Calculated properties

With revPBE, we obtain for a sheet of MoSSe (remark: doubtful) an ionization potential of 5.2 eV.
With HSE06, we obtain for a sheet of ordered CdS0.5Se0.5 (on the lattice of Sn2SSe) an ionization potential of 5.8 eV.